First-principles data

r2SCAN+rVV10 gives the reaction GaCl3(g) → GaCl2* + Cl* (dissociative adsorption; GaCl2 goes to the P atom and Cl to the In atom) at the two atoms of one dimer (bare In and bare P) on clean InP(001)-2×4 with mixed dimers (2.77 nm² cell) a bond distance of the new Ga-P bond in the product state of 2.23 Å and a bond distance of the new Cl-In bond in the product state of 2.38 Å.
r2SCAN+rVV10 predicts that the reaction GaCH3(g) + H* → GaH(CH3)* (insertion in a surface bond) at a surface P atom on H-covered GaP(001)-2×2 (one H on each dimer, 1.18 nm² cell) has a bond distance of the new Ga-P bond in the product state of 2.44 Å and a bond distance of the new Ga-H bond in the product state of 1.55 Å.